PBEsol predicts that the (100) surface of Ni5Ga2Sb [I4/mmm] (3.7 Å film) (remark: doubtful: the average over energy may be far from the value at the Fermi level itself, and can even change the other way) has a DOS within ~0.2 eV of E_F of 0.606 states/eV per atom.

HSE06 predicts that the (001) surface of NbCoSi [P4/nmm] (18.5 Å film) has a DOS within ~0.2 eV of E_F of 0.297 states/eV per atom.

r²SCAN predicts that Pt4Ni [I4/m] has a DOS within ~0.2 eV of E_F of 1.203 states/eV per atom, a spin polarization ratio near the Fermi energy of -41.43 % and a maximum local spin moment of 1.031 Bohr magnetons.

HSE06 gives the (010) surface of Zr2Ti2C3 [C2/m] (4.8 Å film) a DOS within ~0.2 eV of E_F of 0.384 states/eV per atom.

HSE06 predicts that a (10-10) slab of Sr-Ni-Cu compound Sr2NiCu (thickness ≈ 7 Å, indices referred to the ordered cell, Co substituted for the outermost Cu) (remark: doubtful) has a DOS within ~0.2 eV of E_F of 0.566 states/eV per atom and a spin polarization ratio near the Fermi energy of 11.04 %.

r²SCAN predicts that a (0 0 1)-oriented surface of η-AuSn4 [Ccce] (6.5 Å thin film) (remark: doubtful) has a DOS within ~0.2 eV of E_F of 0.530 states/eV per atom.

r²SCAN predicts that the Hf-Ti-Mo-Ni compound HfTiMoNi [P4mm] has a DOS within ~0.2 eV of E_F of 0.823 states/eV per atom and a mean magnitude of the group velocity on the Fermi surface of 3.542 10⁵ m/s.

LDA gives a (1 1 0)-oriented surface of V-Rh-Pt compound V3Rh2Pt [P4/mmm] (7.6 Å thin film) a DOS within ~0.2 eV of E_F of 1.361 states/eV per atom.

WC gives a (110) slab of Sr-Cd compound SrCd2 (around 11 Å in thickness) a DOS within ~0.2 eV of E_F of 0.744 states/eV per atom.

LDA gives the Mg-Y-Ag-Zn compound Mg3Y3AgZn2 [P-62m] a DOS within ~0.2 eV of E_F of 0.937 states/eV per atom.

MS1 predicts that Ag4SnSb [P4/mmm] has a DOS within ~0.2 eV of E_F of 0.323 states/eV per atom.

PBEsol predicts that ScNbC2 [P63/mmc] has a DOS within ~0.2 eV of E_F of 0.166 states/eV per atom, a Voigt–Reuss–Hill shear modulus of 146.9 GPa, a Young's modulus (Voigt–Reuss–Hill average) of 364.8 GPa, a second-order elastic constant C11 of 431.8 GPa, a second-order elastic constant C12 of 110.7 GPa and a second-order elastic constant C13 of 172.2 GPa.

optB88-vdW predicts that a (0 1 0)-oriented surface of La-In-Ga compound La3In2Ga2 [C2/m] (10.4 Å thin film) has a DOS within ~0.2 eV of E_F of 0.973 states/eV per atom.

HSE06 predicts that a (10-10)-oriented surface of Zr-Ta compound ZrTa2 [P6_3/mmc] (4.8 Å thin film) has a DOS within ~0.2 eV of E_F of 0.887 states/eV per atom.

BLYP predicts that a (1 0 1)-oriented surface of Mg-La-Y compound Mg5La4Y [P4/mmm] (11.4 Å thin film) has a DOS within ~0.2 eV of E_F of 1.190 states/eV per atom.

LDA predicts that the (101) surface of TaV2Fe3 [P4/mmm] (10.7 Å film) has a DOS within ~0.2 eV of E_F of 0.732 states/eV per atom.